First-principles data

1. TlGaBi2 [P4/mmm], under an applied pressure of 3 GPa: LAK (remark: doubtful) density of states within about 0.2 eV of the Fermi level 0.416 states/eV per atom
2. CaGeCO [P3m1]: r2SCAN meta-GGA density of states within about 0.2 eV of the Fermi level 0.908 states/eV per atom, mean Fermi velocity 1.728 10⁵ m/s
3. HfTiN2 [P4/mmm], under uniaxial strain of -0.8% in the [110] direction: DFT (PBEsol) density of states within about 0.2 eV of the Fermi level 0.390 states/eV per atom, mean Fermi velocity 7.691 10⁵ m/s, energy relative to the unstrained cell 1.379 meV/atom, uniaxial stress, positive in tension -5.144 GPa
4. RuCoNiSi6 [P3m1], (0001) biaxial strain, ε = -1.5%: DFT-LDA density of states within about 0.2 eV of the Fermi level 0.376 states/eV per atom
5. body-centered cubic Sn: r2SCAN meta-GGA density of states within about 0.2 eV of the Fermi level 0.559 states/eV per atom, mean Fermi velocity 15.39 10⁵ m/s, energy relative to the P63/mmc structure 225.8 meV/atom
6. MoC [P63mc]: WC density of states within about 0.2 eV of the Fermi level 0.423 states/eV per atom
7. BaSnN3 [Pm-3m], under an applied pressure of 3 GPa: PW91 density of states within about 0.2 eV of the Fermi level 1.157 states/eV per atom
8. Mn3Ge [P63/mmc]: DFT (PBE) (remark: doubtful) density of states within about 0.2 eV of the Fermi level 0.920 states/eV per atom, spin polarisation near the Fermi level 24.98 %
9. Al3N2P [P3m1], on the lattice of Ga3N2P: DFT (PBEsol) density of states within about 0.2 eV of the Fermi level 0.106 states/eV per atom, Drude plasma energy (in the basal plane) 2.266 eV, resistivity times mean free path, ρλ (mean over directions) 54.00 10⁻¹⁶ Ω m², resistivity times mean free path, ρλ (in the basal plane) 45.29 10⁻¹⁶ Ω m²
10. Ti4CN3 [Pmmm], (001) biaxial strain, ε = +1.5%: DFT (PBE) density of states within about 0.2 eV of the Fermi level 0.390 states/eV per atom
11. Hf3VAlSi3 [Pm], under uniaxial strain of +2.4% in the [010] direction: DFT (PBE) density of states within about 0.2 eV of the Fermi level 0.337 states/eV per atom
12. CaLaFe2O6 [Fm-3m]: optB88-vdW density of states within about 0.2 eV of the Fermi level 0.366 states/eV per atom, spin polarisation near the Fermi level -56.00 %, largest spin moment on one atom 2.628 μB
13. RuCoSnAl [P4mm], +1% biaxial strain in the (001) plane: DFT (PBE) density of states within about 0.2 eV of the Fermi level 0.362 states/eV per atom, spin polarisation near the Fermi level 3.09 %, largest spin moment on one atom 0.521 μB, energy relative to the unstrained cell 2.672 meV/atom, mean in-plane stress, positive in tension 2.965 GPa
14. NbWS3Se [P3m1], (0001) biaxial strain, ε = +1%: PBE+D3(BJ) density of states within about 0.2 eV of the Fermi level 0.457 states/eV per atom, energy relative to the unstrained cell 2.541 meV/atom, mean in-plane stress, positive in tension 2.446 GPa
15. ZrTiSi4 [F222], under uniaxial strain of +2.4% in the [100] direction: DFT (PBE) density of states within about 0.2 eV of the Fermi level 0.355 states/eV per atom, energy relative to the unstrained cell 7.068 meV/atom, uniaxial stress, positive in tension 6.075 GPa
16. Cd2SnSe3 [P-3m1]: DFT (PBE) density of states within about 0.2 eV of the Fermi level 0.093 states/eV per atom, shear modulus (Hill average) 24.73 GPa, Young's modulus (Hill average) 64.72 GPa, elastic constant C11 89.11 GPa, elastic constant C12 39.99 GPa, elastic constant C13 41.43 GPa